According to DFT (PBEsol), the (010) surface of Ba2CoN2 in C2/m (8.4 Å film) has a net spin moment of 0.29 μB/atom. At the DFT (r2SCAN) level, CoPTe in Pca21 shows a theoretical lowest direct bandgap of 0.796 eV. At the DFT (PBEsol) level, Mg4SnSb in P4/mmm (remark: without LO-TO splitting) shows a maximum zone-center phonon frequency (no LO-TO splitting) of 233 cm^-1. According to r2SCAN+D3(BJ), the (100) surface of B5As3Sb2 in C2 (7.8 Å film) has a VBM depth below vacuum of 5.30 eV. According to DFT (PBEsol), SnAu2SbBi2 in Cm has a theoretical E_g of 0.00 eV. At the DFT (PBEsol) level, OsTlO3 in R-3 shows a unit-cell parameter a of 5.344 Å, a unit cell dimension c of 19.88 Å, a ρ of 8.968 g/cc, an average nearest-neighbor distance of 2.059 Å and a shortest interatomic distance of 1.945 Å. According to r2SCAN+rVV10, a V_Se⁰ center (site 2 of 6) in In2Ga2Se3Te in Pm (32-atom cell, from the pure elements) has an E_f of 2.64 eV. According to hybrid DFT (HSE06), the (100) surface of CsRbBr2F2 in I4mm (10.4 Å film) has a theoretical E_g of 3.39 eV. According to r2SCAN+rVV10, a Mn_In center in wolframite-type indium vanadate (1 in 4) has an energy of substitution of -0.14 eV. At the hybrid DFT (HSE06) level, Sn substituting for Bi in La3CoBi in I4/mcm (1 in 6) shows a density of states N(E) averaged over approximately E_F ± 0.4 eV of 0.477 states/eV per atom. According to hybrid DFT (HSE06), the (001) surface of MnNi2 in I41/amd (16.2 Å film) has a theoretical E_g of 0.00 eV. According to rMS-RPBEl, an Ir_Cu center in stannite-type copper zinc germanium sulfide (1 in 8) (remark: doubtful: the moment doesn't fit the electron count, so bands are partly filled on this k-mesh) has a theoretical electronic gap between occupied and empty levels of 0.000 eV. According to DFT (r2SCAN), a N_i⁰ center in Ti4InSbN2 in P-6m2 (32-atom cell, from the pure elements) has an E_f of -0.03 eV. According to DFT (PBEsol), a Fe_Hf center (15-fold site) in Hf5Si3 in P63/mcm (1 in 20) has a density of states N(E) averaged over approximately E_F ± 0.4 eV of 0.535 states/eV per atom, a degree of spin polarisation around E_F of -4.78 %, a total magnetic moment per cell of 2.823 μ_B and a largest single-site spin moment (m_max) of 2.429 μ_B. According to GAM, Hf2SnGeO8 in Cmm2 has a theoretical largest eigenvalue gap in the neighborhood of the Fermi level of 2.335 eV and a theoretical electronic gap between occupied and empty levels of 2.335 eV. At the rVV10 level, TiMnS4 in C2/m shows an average volume per atom of 18.9 Å^3/atom. At the HSE03 level, a 2D sheet of PdSe6I2 in P-1 (4 layers) shows an E_vac − E_CBM of 4.52 eV. At the DFT (PBEsol) level, the (110) surface of ZrCoNiZn in F-43m (8.5 Å film) shows a density of states N(E) averaged over approximately E_F ± 0.2 eV of 0.699 states/eV per atom. According to r2SCAN+D4, a Li_K center in KAcCl4 in P4/mmm (1 in 4) has an energy of substitution of 1.08 eV. According to r2SCAN+rVV10, a V_Mg⁰ center (site 2 of 5) in Mg13Co in C2/m (28-atom cell, Mg-rich) has an E_f of 1.02 eV. According to DFT (PBEsol), HfZrO4 in I41/a has a unit-cell parameter a of 5.048 Å and a unit cell dimension c of 10.31 Å. At the r2SCAN+rVV10 level, the (001) surface of Ta3W2Mo2 in P-1 (11.9 Å film) shows a work function Φ of 4.49 eV. According to DFT (r2SCAN), a Ni_Si center in CoAl6Si2 in P31m (1 in 12) has a unit-cell parameter a of 6.560 Å, a unit cell dimension c of 3.630 Å, a mean dopant–neighbour distance over the 9 closest atoms of 2.484 Å and a ΔV/V (per-atom volumes) of -0.413 %. At the DFT (PBEsol) level, Pd2CuAl in Pmmm (remark: doubtful: it relaxed to a cell whose proportions differ from the given one's by over 8%) shows a Debye temperature (elastic) of 334.0 K. At the DFT (PBEsol) level, FeW3 in Fm-3m shows a lowest ω_opt(Γ) (< 0 if imaginary) of 154.9 cm^-1. At the hybrid DFT (HSE06) level, a Br_Te center (site 4 of 4) in a sheet of ZrTiSe2Te2 (1 in 12) shows a work function Φ of 4.87 eV. At the DFT (LDA) level, a V_As⁰ center (site 1 of 4) in Al3As2Sb in Pm (48-atom cell, from the pure elements) (remark: doubtful: it includes the strain energy of another functional's geometry) shows an E_f of 3.89 eV. At the HISS+SOC level, the (010) surface of rubidium silanide in P21/m (13.4 Å film) shows a theoretical E_g of 3.35 eV. According to AM05, Pt4Ni3Cu9 in Amm2 has a density of states N(E) averaged over approximately E_F ± 0.4 eV of 0.966 states/eV per atom, a degree of spin polarisation around E_F of -19.62 % and a largest single-site spin moment (m_max) of 0.457 μ_B. According to HISS, the (110) surface of Pt3Sn2 in Pnma (8.9 Å film) (remark: doubtful: it includes the strain energy of another functional's geometry) has an E_surf of 1.28 J/m^2. According to DFT (r2SCAN), TiBiAl2O6 in R3 (remark: doubtful: the run may have ended in a false, metastable or unconverged electronic or spin state) has a density of states N(E) averaged over approximately E_F ± 0.4 eV of 0.275 states/eV per atom. According to hybrid DFT (HSE06), Zr2TiMo3N6 in P312 (remark: doubtful: the cell's symmetry or starting geometry may have kept it from a lower structure) has a density of states N(E) averaged over approximately E_F ± 0.4 eV of 0.259 states/eV per atom.